| compound | space group | functional | result |
|---|---|---|---|
| hexagonal NaCrO2 | P63/mmc | r2SCAN+U | shear modulus 83 GPa; Young's modulus 206 GPa |
| tetragonal TiSn4O10 | P-421m | HSE | calculated band gap 3.18 eV |